Compound, Case, Theory, Remark, Photon energy at which the O K-edge absorption cross section first reaches 0.25 Mb [eV], O K-edge absorption centroid position in the 528–548 eV window [eV], O K-edge XAS peak position (1st of 4 peaks) [eV], "E_peak (O K-edge XAS, 2nd of 4 peaks) [eV]", Position of the 3rd of 4 oxygen K-edge X-ray absorption peaks [eV], Energy of the 4th of 4 peaks in the oxygen K-edge X-ray absorption spectrum [eV]
InGaZnO₄ with an amorphous structure, "O atom (neighbours Ga at 1.85 Å (which has 4 O), In at 2.15 Å (6 O), In at 2.37 Å (4 O), In at 2.44 Å (4 O); 3.06 Å from the defect) at an O vacancy (charge 0; the missing O was bonded to 2 In and 1 Zn; nearest metals In at 1.7 Å, In at 2.0 Å, Zn at 2.6 Å, Ga at 3.4 Å and Ga at 3.7 Å), 1 eV broadening, energies calibrated against the measured ZnO peak", r2SCAN with half a core hole, such values missed their lab check; a learned potential made the glass, 530.94, 538.29, 534.1, 536.7, 539.6, 544.4